Q: What does SevenNet-0 (machine-learned potential) give for tetragonal AuGaSe2 (space group P42/m, no. 84)?
A: The lowest optical phonon at the zone centre (negative if imaginary) is 31.53 cm⁻¹.

Task: estimate the PET-MAD-S 1.6 (machine-learned potential) result for tetragonal SrMgPt2Sn (space group I-4m2, no. 119).
Answer: lowest optical phonon at the zone centre (negative if imaginary) 90.06 cm⁻¹

Task: estimate the PET-OMat-S (machine-learned potential) result for Sc2IrCoGa4 (space group Amm2).
Answer: lowest optical phonon at the zone centre (negative if imaginary) 81.07 cm⁻¹

Task: estimate the PET-OMat-S (machine-learned potential) result for hexagonal TaMoSi (space group P-62m, no. 189).
Answer: lowest optical phonon at the zone centre (negative if imaginary) 82.28 cm⁻¹

Q: What does GGA-PBEsol give for tetragonal La2Au2Ga (space group P4/mbm, no. 127)?
A: The lowest optical phonon at the zone centre (negative if imaginary) is 32.37 cm⁻¹.

Q: What does AM05 give for tetragonal MgTl2SiSe4 (space group I-42m, no. 121)?
A: The lowest optical phonon at the zone centre (negative if imaginary) is 19.98 cm⁻¹.

Task: estimate the GGA-PBEsol result for tetragonal Zr4TiZn (space group P4/mmm, no. 123).
Answer: lowest optical phonon at the zone centre (negative if imaginary) 58.86 cm⁻¹

Task: estimate the rVV10 result for monoclinic InSbTe2 (space group P21/m, no. 11).
Answer: lowest optical phonon at the zone centre (negative if imaginary) 14.02 cm⁻¹

Q: What does PET-MAD-S 1.6 (machine-learned potential) give for hexagonal Fr3As (space group P63/mmc, no. 194)?
A: The lowest optical phonon at the zone centre (negative if imaginary) is 22.15 cm⁻¹.

Q: What does MACE-MPA-0 (machine-learned potential) give for tetragonal Hf5Co4Zn (space group P4/mmm, no. 123)?
A: The lowest optical phonon at the zone centre (negative if imaginary) is 36.88 cm⁻¹.

Q: What does PET-OMat-S (machine-learned potential) give for monoclinic Hf2Ta3 (space group C2/m, no. 12)?
A: The lowest optical phonon at the zone centre (negative if imaginary) is 36.15 cm⁻¹.

Q: What does PET-OMAD-S (machine-learned potential) give for Ca2Pd6Ge3 (space group P-62m)?
A: The lowest optical phonon at the zone centre (negative if imaginary) is 84.14 cm⁻¹.

Task: estimate the SevenNet-l3i5 (machine-learned potential) result for tetragonal Sc4Ga2O (space group I4/mmm, no. 139).
Answer: lowest optical phonon at the zone centre (negative if imaginary) -95.47 cm⁻¹

Task: estimate the PET-MAD-S 1.6 (machine-learned potential) result for orthorhombic Ta5Au (space group Cmmm, no. 65).
Answer: lowest optical phonon at the zone centre (negative if imaginary) 72.67 cm⁻¹

Task: estimate the GGA-PBEsol result for rhombohedral PtAu8Ag6 (space group R-3, no. 148).
Answer: lowest optical phonon at the zone centre (negative if imaginary) 18.52 cm⁻¹

Task: estimate the MACE-MPA-0 (machine-learned potential) result for hexagonal Nb2PdAl3 (space group P63/mmc, no. 194).
Answer: lowest optical phonon at the zone centre (negative if imaginary) 90.18 cm⁻¹